{"compound": "H_i in amorphous InGaZnO4 with a low mass density of 5.53 g/cm³", "system": "168-atom sample no. 8", "method": "HISS + transition-state theory with r2SCAN prefactors", "remark": "a learned potential made the glass; the activation energy is too high, to judge by measurements", "log10 D_eff [cm²/s] (T = 100 °C, E_F = CBM, trapping at q = -1)": -22.1, "log10 D_eff [cm²/s] (T = 200 °C, E_F = CBM, trapping at q = -1)": -17.6, "log10 D_eff [cm²/s] (T = 300 °C, E_F = CBM, trapping at q = -1)": -14.7, "log10 D_eff [cm²/s] (T = 400 °C, E_F = CBM, trapping at q = -1)": -12.7}